crystal, symmetry, system, method, remark, result
Co3In2Ge, Cmmm, -, vdW-DF2, -, density of states N(E) averaged over approximately E_F ± 0.2 eV 0.838 states/eV per atom
Ti4GaPb, P-6m2, -, HSE06, "doubtful: the k-mesh, or the interpolation on it, may be too coarse", density of states N(E) averaged over approximately E_F ± 0.2 eV 0.596 states/eV per atom
Zr3Ir2AgAl3, P-62m, -, TM, -, density of states N(E) averaged over approximately E_F ± 0.2 eV 0.280 states/eV per atom
SrCaCuGa, Amm2, -, LDA, -, density of states N(E) averaged over approximately E_F ± 0.2 eV 0.780 states/eV per atom; mean Fermi velocity ⟨v_F⟩ 3.922 10⁵ m/s
MoRu2Ni, P-6m2, at 6 GPa, r²SCAN+rVV10, -, density of states N(E) averaged over approximately E_F ± 0.2 eV 1.212 states/eV per atom; mean Fermi velocity ⟨v_F⟩ 3.335 10⁵ m/s
Ca3InO, Pm-3m, at 6 GPa, PBEsol, -, density of states N(E) averaged over approximately E_F ± 0.2 eV 0.741 states/eV per atom; ħω_p (directional average) 3.556 eV; mean ρ_0 × λ over crystal directions 15.47 10⁻¹⁶ Ω m²
TaSe2, R-3m, +3.38% shear strain between [1-100] and [11-20], HSEsol+SOC, -, density of states N(E) averaged over approximately E_F ± 0.2 eV 0.480 states/eV per atom; mean Fermi velocity ⟨v_F⟩ 5.679 10⁵ m/s
dihafnium sulfide, P-3m1, -, HSE12+SOC, -, density of states N(E) averaged over approximately E_F ± 0.2 eV 0.193 states/eV per atom; mean Fermi velocity ⟨v_F⟩ 6.323 10⁵ m/s
TaV2SiC4, P3m1, +1% isotropic strain within the (10-10) plane, HSE06, -, density of states N(E) averaged over approximately E_F ± 0.2 eV 0.423 states/eV per atom; strain energy per atom 2.861 meV per atom; average in-plane stress (tensile positive) 3.912 GPa
SrMg2Sn2, I4/mmm, uniaxial strain ε = +2.4% along [110], r2SCAN, -, "density of states N(E) averaged over approximately E_F ± 0.2 eV 0.271 states/eV per atom; strain energy per atom 2.252 meV per atom; uniaxial stress (+ tensile, − compressive) 1.057 GPa"
YVOSe2, C2/m, at 5 GPa, r2SCAN, -, density of states N(E) averaged over approximately E_F ± 0.2 eV 0.102 states/eV per atom; spin polarization P close to the Fermi level 81.39 %; maximum spin magnetic moment on a single atom 1.902 μB
SrScAu2Ga2, P-3m1, -, r²SCAN+SOC, -, density of states N(E) averaged over approximately E_F ± 0.2 eV 0.425 states/eV per atom